Compound, Symmetry, System, Method, "ωp,intra [eV]"
Ca3Ni2, I4/mmm, "wavelength: 633, thickness: 10", "r²SCAN, from the optical spectrum", 3.45
CaAgCd, Pnma, "wavelength: 350, thickness: 10", "PBEsol, from the optical spectrum", 4.68
Li2AgSn2, I41/amd, "wavelength: 633, thickness: 10", "PBEsol, from the optical spectrum", 4.49
Ca5Pb3, P63/mcm, -, "r²SCAN, from the optical spectrum", 1.87
Mg3Cd2, P4/mbm, -, "r²SCAN, from the optical spectrum", 6.66
ordered CuTe0.75Se0.25, Pmm2, -, "r²SCAN+rVV10, from the optical spectrum", 4.38
rutile NbO2, P42/mnm, -, "r²SCAN, from the optical spectrum", 4.59
KThSe4, Pmmm, "wavelength: 420, thickness: 10", "r²SCAN+rVV10, from the optical spectrum", 4.83
BaAg2Sn2, I4/mmm, -, "r²SCAN, from the optical spectrum", 5.15
LiAuSb, F-43m, "wavelength: 633, thickness: 10", "PBEsol, from the optical spectrum", 6.28
CaIn2Pb, P4/mmm, -, "r²SCAN, from the optical spectrum", 7.85
PtGaAl, F-43m, "wavelength: 532, thickness: 10", "PBE, from the optical spectrum", 8.00
Li5Hg2Bi5, I4mm, "wavelength: 1000, thickness: 10", "r²SCAN+rVV10, from the optical spectrum", 7.12
Li3Ge, R3m, -, "r²SCAN, from the optical spectrum", 3.65
SrMgGa3, I-4m2, -, "r²SCAN, from the optical spectrum", 4.50
AgO, Cccm, -, "r²SCAN+rVV10, from the optical spectrum", 3.29